Compound; Symmetry; Theory; E_form [eV per atom]; measured
Li6Be2O5; C2; r2SCAN; -2.23; -
Pt12AlSn8Sb3Te12; P1; r2SCAN+rVV10; -0.55; -
Cr1 Mo2 O10 Ta1; No. 85; r2SCAN+U; -2.25; -
diarsenic trisulfide; No. 199; r2SCAN+rVV10; -0.05; As2S3 (orpiment, P21/c): formation enthalpy -91.6 kJ/mol (298.15 K)
B1 Na1 O5 Si1 Zn1; No. 79; r2SCAN; -2.33; -
Be4 Ni4 Ru1 Te1; No. 129; r2SCAN; -0.33; -
N2 Si2 Th1; No. 164; r2SCAN+D4; -1.15; -
Ni6CuGe; Fm-3m; r2SCAN; -0.09; -
RbLaF4; R-3m; r2SCAN+U; -3.98; -
Cs2ZrO3; Cmcm; r2SCAN; -2.67; -
CuGaO2; I-42d; HSE06+D3; -1.28; -
Ca2 Sn1 Te3; No. 139; r2SCAN; -1.36; -
indium(III) nitride; No. 223; r2SCAN+rVV10; 0.02; InN (P63mc): formation enthalpy -4.8 kcal/mol, or -0.104 eV/atom (298 K)
Au2Ti7N6; P-3m1; r2SCAN; -1.63; -
kesterite Ag2CdSnSe4; -; r2SCAN+rVV10; -0.39; Ag2CdSnSe4 (orthorhombic, Cmc21): formation enthalpy -300.8 kJ/mol (298 K, EMF)
Mo3 Si5 Zn1; No. 178; r2SCAN; -0.36; -
Fe1 Mn1; No. 51; r2SCAN; 0.14; -
Al1 Hf1 Sc1; No. 65; r2SCAN; -0.23; -
K1 La2 P1 Te2; No. 164; r2SCAN+rVV10; -1.73; -
Ba2 Cu3 O6; No. 90; r2SCAN; -1.57; -
Cs2 Cu4 Te9; No. 146; r2SCAN+rVV10; -0.27; -
HfTiC2; P4/mmm; r2SCAN; -0.97; -
Ru7IrB16; Pmm2; r2SCAN; -0.28; -
Ca7 In1 K1 O42 Sn6 Te7; No. 143; r2SCAN+rVV10; -1.97; -
Be4 Mg3 P16 Si8 Sr1; No. 81; LAK; -0.39; -
Be11 Ca1 Se12; No. 162; HSE06; -0.48; -
Cd1 Te2 Zn1; No. 115; r2SCAN+rVV10; -0.51; -
Ba4 Hf1 O12 Ti3; No. 107; r2SCAN+rVV10; -3.54; -
Ag16Cd7PdSi8Se24S8; Cm; HSEsol; -0.45; -
Ge4 Ta1 Ti1; No. 22; r2SCAN; -0.28; -
As2 Cu3 Mn1; No. 51; r2SCAN; 0.02; -
Ta3Pd6Hg2; Pmmn; r2SCAN+rVV10; -0.35; -